{"formula": "Cr3(P2O7)2", "sg": "P-1, triclinic", "xc": "r²SCAN+U", "remark": "the magnetic order is undecided", "magnetic moment per atom [μB per atom]": 0.10}